Ra2CePtO6 (Fm-3m) was studied in r²SCAN shifted to the HSE06 gap, where its lowest photon energy with direct absorption coefficient α<sub>dir</sub> ≥ 10 μm⁻¹ equals 3.36 eV, its coefficient of direct absorption for 589 nm light equals 0.00 per μm and its ideal solar cell efficiency η (thickness L = 0.5 μm, direct absorption) equals 2.6 %.